Computed values

[DFT (PBE)] CuInO2 [R3m], at 1.5 GPa: theoretical band gap = 0.00 eV
[DFT (PBEsol)] Ba2SrTi3O9 [#99], +3% biaxial strain in the (100) plane: volume = 12.9 Å³/atom